Computed values

TaH2, (111) film, about 10 Å thick, with Cl for the outermost H by PBEsol -> electronic density of states near the Fermi level (within about 0.2 eV) 0.393 states/eV per atom